PET-OMAD-S (machine-learned potential) predicts that orthorhombic GaAl₄N₅ (Imm2, No. 44) has a bulk modulus of 192 GPa. hybrid DFT (HSE06) predicts that SrRh4P3 (P4/mmm) has a density of states within about 0.2 eV of the Fermi level of 0.235 states/eV per atom. DFT (r2SCAN) gives orthorhombic MgSr₂PdO₅ (Immm, No. 71) a density of 5.056 g/cm³, a mean distance to the nearest neighbour of 2.166 Å, a lattice constant a of 3.810 Å, a lattice constant b of 5.703 Å, a lattice constant c of 11.67 Å and a mean distance from the Mg site to its 10 nearest neighbours of 2.771 Å. mBEEF gives tetragonal PdNi₃Ge₂ (P4mm, No. 99) a volume of 12.6 Å³ per atom. GW (G0W0@PBE) gives 2H-tantalum disulphide (+2.4% uniaxial deformation along [11̄00]) a calculated band gap of 0.00 eV. DFT (LDA) gives Ti2Ag (I4/mmm) (+0.75% uniaxial strain along [100]) a density of states within about 0.2 eV of the Fermi level of 0.715 states/eV per atom and a mean Fermi velocity of 3.204 10⁵ m/s. SevenNet-0 (machine-learned potential) predicts that trigonal Co₂Al₃ (P3̄m1, No. 164) has a volume of 13.5 Å³ per atom. DFT-PBEsol predicts that monoclinic NiPd₇Al₈ (Cm, No. 8) has a density of states within about 0.4 eV of the Fermi level of 0.426 states/eV per atom.